Q: What does r²SCAN give for orthorhombic Al3Ir2NiTiSc2 (Amm2)?
A: The theoretical band gap Eg is 0.00 eV.

Q: What does r²SCAN give for SmTiGe (P4/nmm)?
A: The unscreened free-carrier plasma energy ħω_p is 2.64 eV, the lowest bare plasma energy over all polarisations is 1.53 eV, the first (lowest) plasmon energy is 15.17 eV, the αs (opaque sample) is 54 %, the fraction of daylight transmitted by a 10-nm-thick film is 24 % and the hyperbolic bandwidth is 0.00 eV.